Simulation summary

## amorphous SiO<sub>2</sub> film surface with an areal OH density of 4.1/nm², reaction O-H* + SiH3Cl → O-SiH2Cl* + H2, slab cell with a surface area of 1.45 nm²
r2SCAN+rVV10 results
remark: one patch of a glass that a learned potential made; the slab has a lower form
newly formed Si-O bond length in the product: 1.64 Å
newly formed H-O bond length in the product: 0.96 Å